First-principles data

According to RPBE, HfMoN2 (space group P3m1) (on the lattice of TiMoN2) has a density of states N(E) averaged over approximately E$_{F}$ ± 0.2 eV of 0.365 states/eV per atom and a Fermi-surface average of v$_{F}$ of 2.432 10⁵ m/s.